Simulation summary

When the H6 La1 Ru1 (12-1) surface in P2/c is calculated with DFT (r2SCAN), the γ_surf is 0.07 J/m^2.

When the As4 Tc1 (11-2) surface in P-1 is calculated with DFT (r2SCAN), the γ_surf is 0.86 J/m^2.